Computed values

## ZrTiCoIn [No. 99]
PET-OMat-S (machine-learned potential) results
formation energy per atom: -0.3 eV per atom

## W2Mo2SSe7 [No. 156], +1.5% biaxial strain in the (0001) plane
PBEsol results
remark: doubtful: the gap is so narrow that the bands may be inverted
reciprocal of the direction-averaged inverse hole effective mass: 0.993 m0